Calculated properties

formula & space group & system & method & remark & result \\
\hline
ScGaN2 & P4/nmm & on the lattice of ScAlN2 & r2SCAN & - & calculated band gap E_g 0.74 eV \\
SrPbF4 & R-3m & - & PET-MAD-S 1.6 (machine-learned potential) & - & ΔH_f -3.44 eV/atom \\
FeNiZn2 & P4/mmm & - & PBEsol+SOC & - & net magnetic moment μ 0.56 μB per atom \\
TiSnSe4 & C2/m & under biaxial strain of +1.2% in the (100) plane & HSE06+D3(BJ) & - & density of states N(E) averaged over approximately E_F ± 0.2 eV 0.126 states/eV per atom; energy relative to the unstrained structure 2.774 meV atom⁻¹; average in-plane stress (σ_xx + σ_yy)/2 (tensile > 0) 1.578 GPa \\
Au2ZnSiTe4 & I-4 & - & HSE06 & - & mean atomic volume 29.3 Å^3/atom \\
Cu2CdSiO4 & C2/m & on the lattice of Cu2ZnSiO4 & PBEsol & without LO-TO splitting & highest phonon wavenumber at q = 0 (without LO–TO splitting) 822 cm⁻¹ \\
NbCoNiAl & F-43m & +2% uniaxial strain along [111], other dimensions held & PBEsol+DMFT & - & highest long-lived on-site d-electron moment in the paramagnetic (PM) phase 0.500 Bohr magnetons; largest equal-time local magnetic moment of any d shell 1.725 Bohr magnetons; mass enhancement m*/m 1.592 \\
InGa2Al3P6 & P3m1 & - & PBEsol & - & C13 41.12 GPa; C33 172.6 GPa; C44 35.08 GPa; Poisson's ratio (Hill) 0.274; empirical-model Hv 6.578 GPa; polycrystalline longitudinal elastic wave velocity v_l 6.404 km/s \\